Computed values

| Formula | Symmetry | System | Functional | Remark | Energy of formation [eV] |
|---|---|---|---|---|---|
| In8Se7S | P3m1 | neutral Se vacancy (site 2 of 7), 48-atom cell, from the pure elements | rVV10 | - | 2.1 |
| Ag1 In2 | Fm-3m, cubic | neutral indium-site vacancy (V(In)), supercell size: 24 atoms, chemical potential limit: In-rich | HSE06 hybrid DFT | doubtful: it includes the strain energy of another functional's geometry | 1.0 |
| In1 N3 Sc2 | Pmmm, orthorhombic | neutral nitrogen-site vacancy (V(N)) (site 4 of 4), 48-atom host supercell, chemical potentials taken from the elemental phases | DFT (PBEsol) | - | 3.9 |
| Ag1 Au2 Te4 | C2/c, monoclinic | neutral silver-site vacancy (V(Ag)), 28-atom host supercell, chemical potentials taken from the elemental phases | DFT (PBEsol) | - | 0.6 |
| Mg3 Si2 | P4/mbm, tetragonal | neutral krypton at an interstitial site (Kr(i)), supercell size: 40 atoms, chemical potential limit: Si-rich | DFT (PBEsol) | doubtful | 4.0 |
| silver indium sulfide | R3m, rhombohedral | neutral indium-site vacancy (V(In)), 28-atom host supercell, chemical potentials taken from the elemental phases | TM | doubtful: it includes the strain energy of another functional's geometry | 3.9 |
| La5 O12 Ti2 | C2/m, monoclinic | neutral titanium-site vacancy (V(Ti)), 38-atom host supercell, chemical potentials taken from the elemental phases | r²SCAN+SOC | doubtful: it includes the strain energy of another functional's geometry | 16.6 |
| Hg4S2SeTe | I-42m | neutral Te vacancy, 32-atom cell, from the pure elements | r2SCAN meta-GGA | doubtful: it includes the strain energy of another functional's geometry | 1.3 |
| Hf2CoCu3Al2 | P3m1 | neutral Al vacancy (next to 3 Co and 3 Cu), 32-atom cell, from the pure elements | r2SCAN meta-GGA | - | 3.5 |
| CdSnZn2O4 | Pm | neutral Zn vacancy (site 1 of 2), 32-atom cell, from the pure elements | r²SCAN+D3(BJ) | doubtful: a label or description may not fit the structure that was computed | 3.9 |
| Co1 Mn1 Ni6 | C2/m, monoclinic | neutral cobalt antisite on the manganese site (Co(Mn)), 32-atom host supercell, chemical potentials taken from the elemental phases | MACE-MPA-0 (machine-learned potential) | - | 0.3 |
| ordered Sn0.0625Si0.4375Ge0.5 | P-42m, tetragonal | neutral germanium antisite on the silicon site (Ge(Si)) (site 4 of 4), 32-atom host supercell, chemical potentials taken from the elemental phases | PBEsol+SOC | doubtful: it includes the strain energy of another functional's geometry | 0.0 |
| As1 Ga6 In2 P7 | Cm, monoclinic | neutral gallium-site vacancy (V(Ga)) (site 2 of 4), 32-atom host supercell, chemical potentials taken from the elemental phases | PET-OMAD-S (machine-learned potential) | - | 3.6 |
| In8 Rh1 Sc2 | P4/mmm, tetragonal | neutral indium self-interstitial (In(i)), 33-atom host supercell, chemical potentials taken from the elemental phases | HSE06 hybrid DFT | doubtful: it includes the strain energy of another functional's geometry | 2.3 |
| HfSSe | P3m1 | neutral S interstitial, 45-atom cell, from the pure elements | DFT-LDA | doubtful: it includes the strain energy of another functional's geometry | 0.5 |
| Ni3 V1 Zr2 | R-3m, rhombohedral | neutral zirconium-site vacancy (v(Zr)), 24-atom host supercell, chemical potentials taken from the elemental phases | DFT (PBEsol) | - | 2.3 |
| Hf2 O8 Ti1 Zr1 | C2/m, monoclinic | neutral hafnium-site vacancy (V(Hf)), 36-atom host supercell, chemical potentials taken from the elemental phases | DFT (PBEsol) | - | 16.9 |
| Nb3Te5 | P1 | neutral Te vacancy (site 7 of 10), 32-atom cell, Te-rich | r²SCAN-L | doubtful: it includes the strain energy of another functional's geometry | 2.8 |
| Co1 Ni6 Pt1 | P4/mmm, tetragonal | neutral platinum antisite on the cobalt site (Pt(Co)), 32-atom host supercell, chemical potentials taken from the elemental phases | SOGGA | doubtful: it includes the strain energy of another functional's geometry | -0.3 |
| Al5NP4 | I-4 | neutral Al vacancy (next to 1 N), 30-atom cell, from the pure elements | MACE-MPA-0+D3(BJ) (machine-learned potential) | - | 3.9 |
| TlZnCl3 | Cc | neutral Cl vacancy (site 2 of 3), 30-atom cell, from the pure elements | BEEF-vdW | doubtful: it includes the strain energy of another functional's geometry | 3.4 |
| Ag6 Pd7 | R-3m, rhombohedral | neutral silver-site vacancy (V(Ag)) (8-fold site), supercell size: 52 atoms, chemical potential limit: Pd-rich | r2SCAN meta-GGA | - | 1.1 |
| Mg1 S5 Se1 Zn5 | Cm, monoclinic | neutral sulfur-site vacancy (V(S)) (site 4 of 5), 36-atom host supercell, chemical potentials taken from the elemental phases | r2SCAN meta-GGA | - | 4.2 |
| Lu1 Pt1 Sn1 | P31m, trigonal | neutral lutetium-site vacancy (V(Lu)), 27-atom host supercell, chemical potentials taken from the elemental phases | optB88-vdW | doubtful: it includes the strain energy of another functional's geometry | 2.9 |